First-principles data

Compound & Symmetry & System & Functional & Remark & ⁶⁹Ga isotropic hyperfine coupling [MHz] & ⁶⁹Ga anisotropic hyperfine parameter b (A∥ = a + 2b) [MHz] \\
\hline
wurtzite gallium mononitride & P6$_3$mc & Ga$_{\mathrm{N}}$, charge +3, spin 1/2, about Cs symmetry, nucleus: Ga with 3 N at 1.88 to 1.93 Å and 1 Ga at 2.38 Å, 2.38 Å from the atom with the most spin & r2SCAN on HSE06 geometries & this charge is never the stable one; the isotropic part lacks core polarization; in a test radical the isotropic part was over 25% off the all-electron value & 96.4 & 45.0 \\